## monoclinic ZnCd3Te4 (Pm), neutral Cd-site vacancy (V_Cd) (site 3 of 3), 32-atom cell
HSE results
remark: doubtful: the moment doesn't fit the electron count, so bands are partly filled on this k-mesh
computed largest Eg near the Fermi energy: 1.430 eV
computed E_LUMO − E_HOMO: 0.000 eV
total magnetic moment per cell: 1.25 Bohr magnetons
maximum spin magnetic moment on a single atom: 0.205 Bohr magnetons

## rhombohedral LaCaPTe (R3m), neutral La-site vacancy (V_La), 28-atom cell
DD-r²SCANH results
remark: doubtful: the k-mesh, or the interpolation on it, may be too coarse
total magnetic moment per cell: 3 Bohr magnetons